Computed values

According to r²SCAN+rVV10, a Cl atom (bonded to 3 Ru of the surface; one of 2 alike) of the adsorbed product of the step TiCl3* → TiCl2* + Cl* (earlier: TiCl4 dissociates at its bond to Cl) on adsorbate-free Ru (0001) facet (adsorbed at a surface density of 0.99 × 10¹⁴ per cm²) (remark: the product may have lower forms) has a shortest bond length Cl-Ru (to the surface) of 2.47 Å, a longest bond length Cl-Ru (to the surface) of 2.49 Å and a height above the adsorbate-free surface's top heavy atom of 1.9 Å.